Task: estimate the DFT-PBEsol result for tetragonal Pb$_{2}$SnTiO$_{6}$ [P4mm].
Answer: mean atomic volume 13.2 A^3/atom

Task: estimate the DFT-PBEsol result for monoclinic sodium hexafluoroscandate [P2$_{1}$/c] (+1% equibiaxial strain in (001)).
Answer: strain energy 0.422 meV atom⁻¹ and half-trace of the in-plane stress tensor (compression negative) 0.914 GPa

Task: estimate the DFT (r2SCAN) result for Ti2ZrN3 [P2/m].
Answer: average distance from the Ti site to its 6 nearest neighbors 2.172 angstrom

Task: estimate the GFN1-xTB (tight binding) result for hexagonal WMoS$_{2}$Se$_{2}$ [P-6m2] (-1.5% equibiaxial strain in (0001)) (remark: doubtful: it relaxed to a cell whose proportions differ from the given one's by over 8%).
Answer: lowest zone-center optical phonon frequency (negative if imaginary) 26.07 1/cm